Computed values

Crystal; Symmetry; Method; Energy above hull [meV/atom]; Cohesive energy [eV/atom]; Density [g/cm³]; Formation energy with spin-orbit coupling [eV/atom]
Gd₂H₂I₃Cl; #156; r²SCAN+rVV10; 9; 3.92; 6.03; -1.543